Within PET-OMat-S (machine-learned potential), monoclinic MoHf5C4N2 (C2/m) (remark: without LO-TO splitting) is found to have an ω_max(Γ) of 699 1/cm. Within HSE06+D3(BJ), orthorhombic C2N2Se (Cmce) (at 4 GPa) (remark: without LO-TO splitting) is found to have an ω_max(Γ) of 2343 1/cm. Within PBEsol, orthorhombic Ti4MgN5 (Immm) (remark: without LO-TO splitting) is found to have an ω_max(Γ) of 618 1/cm. tetragonal Bi2CuAgBa (P4/nmm) was studied in PBEsol (remark: without LO-TO splitting), where its ω_max(Γ) equals 162 1/cm. Within MACE-MPA-0 (machine-learned potential), orthorhombic Ti4N (Cmce) (remark: without LO-TO splitting) is found to have an ω_max(Γ) of 534 1/cm. Within PBEsol, TaNb2VN4 (Pmm2) (at 3 GPa) (remark: without LO-TO splitting) is found to have an ω_max(Γ) of 670 1/cm. tetragonal ordered Hf0.5Zr0.5C (P4/mmm) was studied in PBEsol (remark: without LO-TO splitting), where its ω_max(Γ) equals 563 1/cm. ThFe2Si2 (I4/mmm) (-3.6% uniaxial strain along [100]) was studied in PBEsol (remark: without LO-TO splitting), where its ω_max(Γ) equals 440 1/cm. tetragonal Li2ZnSiTe4 (I-42m) was studied in PET-OMat-S (machine-learned potential) (remark: without LO-TO splitting), where its ω_max(Γ) equals 367 1/cm. tetragonal CuPt2Co (P4/mmm) was studied in PBEsol (remark: without LO-TO splitting), where its ω_max(Γ) equals 259 1/cm. Within PET-MAD-S 1.6 (machine-learned potential), monoclinic Ag8TaZr (C2/m) (remark: without LO-TO splitting) is found to have an ω_max(Γ) of 195 1/cm. Within PBEsol, TiFeGa (I4mm) (remark: without LO-TO splitting) is found to have an ω_max(Γ) of 316 1/cm.